Calculated properties

amorphous HfO2 with 6.7 OH/nm², reaction [CHO2]* + HfCl4 → Cl* + [CHO2]HfCl3* at a full inhibitor layer of HCOOH (bound by HCOOH + OH* → CHO2* + H2O; 6.7 per nm²), 1.19 nm² supercell, gas pressure 10 Pa by transition-state theory on r²SCAN+rVV10 (remark: not checked against measurements; from a constrained structure, not a true saddle; no saddle was found; one patch of a glass that a learned potential made; with estimated vibrations) => log10 of the forward rate per site in s⁻¹, ignoring the reverse reaction (250 °C) 4.1
TiN(100) (clean surface), reaction Ru(EtCp)2 → C14H17Ru* + H* (by C-H scission, on the surface's metal atoms; Ru(EtCp)2 = bis(ethylcyclopentadienyl)ruthenium) at a full inhibitor layer of octylphosphonic acid (bound by OctPO3H2 → PC8H18O3* + ½ H2; 5.0 per nm²), 1.78 nm² supercell, gas pressure 10 Pa by transition-state theory on rev-vdW-DF2//r²SCAN+rVV10 (remark: not checked against measurements; from a constrained structure, not a true saddle; its electronic state is in doubt; the final products' energy is unknown; with estimated vibrations) => log10 of the net rate per site in s⁻¹, ignoring competing reactions (150 °C) -37.7, log10 of the net rate per site in s⁻¹, ignoring competing reactions (250 °C) -30.7, log10 of the net rate per site in s⁻¹, ignoring competing reactions (350 °C) -25.9